With self-consistent phonons (a learned potential corrected by r²SCAN, on DFT's structure as the potential relaxed it when warm), we obtain for YSrNaH$_6$ in P3 (temperature: 600) a minimum static SCPH frequency in the supercell at 600 K with a machine-learned potential corrected to r2SCAN of 16 cm⁻¹, a static-limit frequency of the lowest-lying mode that doubles the unit cell, from SCPH at 600 K with a machine-learned potential corrected to the r2SCAN level of 22 cm⁻¹, a static ω(Γ) of the lowest optical branch at T = 600 K (SCPH, ML potential corrected to r2SCAN) of 16 cm⁻¹, a static ω of the lowest optical phonon at Γ (if polar, T = 600 K, SCPH, r²SCAN-corrected ML potential) of 16 cm⁻¹, an anharmonicity measure σ including zero-point motion at 600 K from SCPH with an r2SCAN-corrected potential of 0.41 and a vibrational free energy F$_{vib}$ at T = 600 K (SCPH, r²SCAN-corrected ML potential) of 36.3 meV/atom.